Simulation summary

With PBEsol on HSE06 bands + spin-orbit coupling, we obtain for BSe (R-3m) (remark: doubtful) an electron mobility along the c axis at 300 K of 382.0 cm²/Vs, a hole mobility at 300 K averaged over x, y and z of 293.8 cm²/Vs and a μ$_h$ (∥ c, 300 K) of 518.2 cm²/Vs.